hydroxylated anatase TiO2 (001) facet with 4.7 singly coordinated OH groups per nm², surface Ti atom (bonded to 5 O, and to I of the adsorbate; 1.6 Å below the adsorbate-free surface's top heavy atom; one of 3 alike) beside intact adsorbed HfI4, coverage 0.78 per nm²; r²SCAN ΔSCF on r²SCAN+rVV10 geometries (remark: its lab check passed, but had no case like this; the real surface's full reconstruction is left out; less sure, as electrons probably drifted into a level that the hole pulls down; less sure for a transition metal in a compound); Ti 2p3/2 binding energy shift relative to the substrate peak: -0.43 eV; final-state term of ΔEB(Ti 2p3/2) relative to the substrate peak: -0.14 eV
clean TiN(100) surface, surface Ti atom (bonded to 5 N, and to N of the adsorbate; level with the adsorbate-free surface's top heavy atom; one of 3 alike) beside the adsorbed product of the step ZrCp(NMe2)3 → Zr(C5H5)(NMe2)2* + NMe2*, coverage 0.86 per nm²; PBEsol ΔSCF on r²SCAN+rVV10 geometries (remark: its lab check passed, but had no case like this; the program warned about the relaxation's electronic state; the product may have lower forms); Ti 2p3/2 binding energy shift relative to the substrate peak: 0.07 eV
bare C54-phase TiSi2(001), surface Ti atom (bonded to 6 Si, and to O of the adsorbate; level with the adsorbate-free surface's top heavy atom) beside reacted SOCl2 (split into S (on Si and Ti), O (on Si and Ti) and 2 × Cl (on Ti)), coverage 0.64 per nm²; RPBE ΔSCF on r²SCAN+rVV10 geometries (remark: its lab check passed, but had no case like this; the thin slab distorts; the surface is metastable, as it has a lower form; other products may be lower); Ti 2p3/2 binding energy shift relative to the substrate peak: 0.77 eV
OH-terminated amorphous HfO2 (6.7 OH nm⁻²), Ti atom (bonded to 4 O, and to 2 O of the surface) of intact adsorbed Ti(OMe)4, coverage 0.84 per nm²; PBEsol ΔSCF on r²SCAN+rVV10 geometries (remark: not checked against measurements; one small patch, and a learned potential made the glass; a bond of the surface opens; less sure, as electrons probably drifted into a level that the hole pulls down; less sure for a transition metal in a compound); core-level Ti 2p3/2 binding-energy shift (relative to Ti bonded to 4 O in gaseous Ti(OMe)4): -0.41 eV
α-cristobalite SiO2 (101) with silanol number αOH = 4.9 nm⁻² (single silanols), Ti atom (in C9H21O3Ti; bonded to 3 O, and to O of the surface) of the adsorbed product of the step O-SiMe3* + Ti(OiPr)4 → O-Ti(OiPr)3* + SiMe3(OiPr) (earlier: SiMe3(NMe2) binds at O-H and loses NMe2 as HNMe2), coverage 0.61 per nm²; HSE06 ΔSCF on r²SCAN+rVV10 geometries (remark: not checked against measurements; the product may have lower forms; less sure for a transition metal in a compound); core-level Ti 2p3/2 binding-energy shift (relative to Ti bonded to 4 O in gaseous Ti(OiPr)4): 0.94 eV